DFT results

- B diffusion toward the bulk at the Ru(10-10) surface, 1.4 × 10¹⁴ B atoms/cm², migration from the most favorable site no deeper than 2.15 Å to the most favorable one 2.15–4.3 Å deep: rev-vdW-DF2 + harmonic transition-state theory (remark: not checked against measurements; a host atom moved far off its site) log₁₀(k/s⁻¹) at 200 °C -14.5, log₁₀(k/s⁻¹) at 300 °C -9.7, log₁₀(k/s⁻¹) at 400 °C -6.4
- outward sulfur transport at the (110)-oriented niobium surface, S_sub → S_ads at 1.6 atoms nm⁻², minimum-energy sites, subsurface site taken within the first 2.15 Å: BEEF-vdW + harmonic transition-state theory on rescaled rev-vdW-DF2 geometries and vibrations (remark: not checked against measurements; a host atom moved far off its site) log₁₀(k/s⁻¹) at 200 °C 10.7, log₁₀(k/s⁻¹) at 300 °C 11.1, log₁₀(k/s⁻¹) at 400 °C 11.4
- outward C diffusion at the Al-terminated (110) surface of γ-TiAl, indices of the four-atom cell, 1.5 C atoms/nm², from its most stable site 2.15 to 5 Å deep to that up to 2.15 Å deep: RPBE + harmonic transition-state theory on rescaled rev-vdW-DF2 geometries and vibrations (remark: not checked against measurements; a whole plane shifted sideways, so it may depend on the slab's size) log₁₀(k/s⁻¹) at 200 °C -10.9, log₁₀(k/s⁻¹) at 300 °C -6.7, log₁₀(k/s⁻¹) at 400 °C -3.7
- organosilicate glass (SiCOH) with 25% of the bridging O atoms replaced by CH2 (Si32C16O48H32 supercell), reaction Si-C + HBr → Si-Br + H-C of one molecule with one Si-C bond, one bond chosen for product stability, 1.87 Å long, coordination 2 O + 2 C at the attacked Si and 2 H + 2 Si at the leaving C, angles to the bond at that C 103°, 114°, 116°: transition-state theory on r2SCAN+rVV10 (remark: not checked against measurements; the glass is a bond-switching model; other bonds change too; may be several orders of magnitude too high; no tunnelling or back reaction) base-10 logarithm of the unimolecular rate constant in s⁻¹ for reaction of the pre-reactive complex at 25 °C -44.6, log₁₀ k_eff (effective rate per bond in s⁻¹, equilibrium with 1 bar gas, 25 °C) -45.6
- outward diffusion of C at the Sc-terminated ScSi(010) surface, axes c < a < b, 1.7 C atoms/nm², from its most stable site up to 2.15 Å deep to that on the surface: rev-vdW-DF2 + harmonic transition-state theory (remark: not checked against measurements; a host atom moved far off its site; run without spin, though it may be magnetic) log₁₀(k/s⁻¹) at 200 °C -1.7, log₁₀(k/s⁻¹) at 300 °C 0.8, log₁₀(k/s⁻¹) at 400 °C 2.5
- outward diffusion of H at the ferromagnetic Ni(111) surface, 14.7 atoms of H per nm² adsorbed (7 per cell), weakest-bound atom's move from its most favourable site 2.15–4.3 Å below the surface to its most favourable site at most 2.15 Å below, the others remaining on the surface, no tunnelling contribution: r2SCAN+rVV10 + harmonic transition-state theory on rescaled rev-vdW-DF2 geometries and vibrations (remark: not checked against measurements) log₁₀(k/s⁻¹) at 200 °C 7.4, log₁₀(k/s⁻¹) at 300 °C 8.4, log₁₀(k/s⁻¹) at 400 °C 9.0
- borophosphosilicate glass (Si28B6P4O75, B:P:Si = 3:2:14), reaction B-O + H2S → B-SH + H-O of one molecule with one B-O bond, single site picked for low TS energy, d(B–O) = 1.37 Å, attacked B coordination 3 O, leaving O coordination 1 B + 1 Si, ∠B–O–Si = 118°: transition-state theory on r2SCAN+rVV10 (remark: not checked against measurements; the glass is a bond-switching model; may be several orders of magnitude too high; the attacked bond doesn't fully break; a higher saddle may lie on the way; no tunnelling or back reaction) base-10 logarithm of the unimolecular rate constant in s⁻¹ for reaction of the pre-reactive complex at 25 °C -12.7, log₁₀ k_eff (effective rate per bond in s⁻¹, equilibrium with 1 bar gas, 25 °C) -12.9
- carbon-doped oxide (SiCOH) with one CH3 per Si (amorphous Si22C22O33H66 model), reaction Si-CH3 + H2S → Si-SH + CH4 of one molecule with one Si-CH3 bond, one bond chosen for product stability, 1.85 Å long, coordination 2 O + 2 C at the attacked Si and 3 H + 1 Si at the leaving C, angles to the bond at that C 111°, 111°, 112°: transition-state theory on r2SCAN+rVV10 (remark: not checked against measurements; the glass is a bond-switching model; may be several orders of magnitude too high; no tunnelling or back reaction) base-10 logarithm of the unimolecular rate constant in s⁻¹ for reaction of the pre-reactive complex at 25 °C -23.9, log₁₀ k_eff (effective rate per bond in s⁻¹, equilibrium with 1 bar gas, 25 °C) -28.6
- outward diffusion of O at the TiN(100) surface, O_sub → O_ads at 1.4 atoms nm⁻², minimum-energy sites, subsurface site taken within the first 2.15 Å: r2SCAN+rVV10 + harmonic transition-state theory on rescaled rev-vdW-DF2 geometries and vibrations (remark: not checked against measurements; a host atom moved far off its site) log₁₀(k/s⁻¹) at 200 °C 12.1, log₁₀(k/s⁻¹) at 300 °C 12.2, log₁₀(k/s⁻¹) at 400 °C 12.3
- outdiffusion of nitrogen at the NiAl(100) surface with Al termination, N coverage 4.5 atoms/nm² (3 per cell), most weakly bound atom moving from its most stable subsurface site (depth ≤ 2.15 Å) to its most stable surface site, the rest staying adsorbed: RPBE + harmonic transition-state theory on rescaled rev-vdW-DF2 geometries and vibrations (remark: not checked against measurements; almost no barrier, so only a formal rate) log₁₀(k/s⁻¹) at 200 °C 12.9, log₁₀(k/s⁻¹) at 300 °C 12.9, log₁₀(k/s⁻¹) at 400 °C 12.9
- N diffusion toward the bulk at the Rh(100) surface, most weakly bound N adatom at a coverage of 5.2 atoms/nm² (3 per cell), the rest remaining adsorbed, from its most stable surface site to its most stable subsurface site within 2.15 Å of the surface: r2SCAN+rVV10 + harmonic transition-state theory on rescaled rev-vdW-DF2 geometries and vibrations (remark: not checked against measurements) log₁₀(k/s⁻¹) at 200 °C -3.4, log₁₀(k/s⁻¹) at 300 °C -0.6, log₁₀(k/s⁻¹) at 400 °C 1.3
- TeO2 in the amorphous state, reaction Te-O + NH3 → Te-NH2 + H-O of one molecule with one Te-O bond, for one representative 1.99 Å Te–O bond, attacked Te coordinated by 4 O, leaving O by 2 Te, Te–O–Te angle 123°: transition-state theory on r2SCAN+rVV10 (remark: not checked against measurements; a learned potential made the glass; other bonds change too; may be several orders of magnitude too high; includes the molecule's move from another atom, where it may react more easily; the attacked bond doesn't fully break; no tunnelling or back reaction) base-10 logarithm of the unimolecular rate constant in s⁻¹ for reaction of the pre-reactive complex at 25 °C -11.9
- amorphous Zn2SiO4, reaction Zn-O + CH3OH → Zn-OCH3 + H-O of one molecule with one Zn-O bond, at one 2.11 Å bond picked as typical, with the attacked Zn bonded to 4 O, and the leaving O to 1 Si and 3 Zn at angles of 83°, 85° and 125° to the bond: transition-state theory on r2SCAN+rVV10 (remark: not checked against measurements; a learned potential made the glass; other bonds change too; the search is unsure in glasses with a metal; includes the molecule's move from another atom, where it may react more easily; a higher saddle may lie on the way; no tunnelling or back reaction) base-10 logarithm of the unimolecular rate constant in s⁻¹ for reaction of the pre-reactive complex at 400 °C 7.5, base-10 logarithm of the unimolecular rate constant in s⁻¹ for reaction of the pre-reactive complex at 900 °C 9.9
- inward diffusion of O at the Al/Ru-terminated RuAl(110) surface, the most weakly bound atom of an adsorbed layer of 10.5 O atoms/nm² (8 per cell), with the others left on the surface, from its most stable site up to 2.15 Å deep to that 2.15 to 4.3 Å deep: rev-vdW-DF2 + harmonic transition-state theory (remark: not checked against measurements) log₁₀(k/s⁻¹) at 200 °C -6.2, log₁₀(k/s⁻¹) at 300 °C -2.8, log₁₀(k/s⁻¹) at 400 °C -0.5
- GeSe in the amorphous state, reaction Ge-Ge + HF → Ge-F + H-Ge of one molecule with one Ge-Ge bond, one typical bond, r = 2.55 Å, attacked Ge with CN_Se = 2 and CN_Ge = 2, leaving Ge with CN_Se = 3 and CN_Ge = 1, leaving-atom angles to the bond 105°/115°/132°: transition-state theory on r2SCAN+rVV10 (remark: not checked against measurements; a learned potential made the glass; may be several orders of magnitude too high; no tunnelling or back reaction) base-10 logarithm of the unimolecular rate constant in s⁻¹ for reaction of the pre-reactive complex at 25 °C -2.8, log₁₀ k_eff (effective rate per bond in s⁻¹, equilibrium with 1 bar gas, 25 °C) -14.6
- inward hopping of N atoms at the CoSi(100) surface with Co/Si termination, N coverage 1.3 × 10¹⁴ cm⁻², on-surface → subsurface (to 2.15 Å depth), lowest-energy site for each: BEEF-vdW + harmonic transition-state theory on rescaled rev-vdW-DF2 geometries and vibrations (remark: not checked against measurements) log₁₀(k/s⁻¹) at 200 °C -11.7, log₁₀(k/s⁻¹) at 300 °C -7.4, log₁₀(k/s⁻¹) at 400 °C -4.4
- inward diffusion of H at the Co/Si-terminated CoSi2(110) surface, the most weakly bound atom of an adsorbed layer of 9.9 H atoms/nm² (8 per cell), with the others left on the surface, from its most stable site on the surface to that up to 2.15 Å deep, no tunneling: rev-vdW-DF2 + harmonic transition-state theory (remark: not checked against measurements; metastable, as a structure with another adatom moved lies lower; rough, as the saddle is mainly a motion of other atoms; the saddle leads to a state with another adatom moved) log₁₀(k/s⁻¹) at 200 °C -0.1, log₁₀(k/s⁻¹) at 300 °C 2.2, log₁₀(k/s⁻¹) at 400 °C 3.9